Simulation summary

With PBEsol with a finer k-mesh on r2SCAN+rVV10 geometries, we obtain for a shorted capacitor of polar (Pca21) Hf0.5Zr0.5O2 (001) between W(110) electrodes (8 cation planes thick, ordered alloy, bcc W strained to fit the film, abrupt single-domain model, polarization counted from cubic fluorite, polarized from bottom to top, with one added H atom between cation planes 7 and 8 from the bottom, one per 79 Å², neutral cell) (remark: not checked against measurements) a formation energy of the added H (relative to H2 at 0 K, uncorrected) of 0.58 eV.